First-principles data

N at the Σ5(001) twist GB in fcc Rh, interstitial segregant, 2.77 atoms/nm² of boundary / LAK + Landauer transport (remark: the same calculation in r2SCAN missed its lab check on pure metals' clean boundaries; may not be converged) / ΔRA relative to the clean boundary: 0.069 fΩ m² / specific resistance (resistance × area): 0.444 fΩ m² / mean electron reflection probability: 51.6 % / G/A (Landauer): 1.161 ×10¹⁵ S/m²
Cl substituting for Al at the (211) twin boundary in θ-CuAl2, 2.71 solute atoms/nm² / PBEsol + Landauer transport (remark: the same calculation in r2SCAN missed its lab check on pure metals' clean boundaries; may include another fault beside the boundary; the solute changed the boundary's structure; may not be converged) / ΔRA relative to the clean boundary: 0.149 fΩ m² / specific resistance (resistance × area): 1.02 fΩ m² / mean electron reflection probability: 50.1 % / G/A (Landauer): 0.4930 ×10¹⁵ S/m²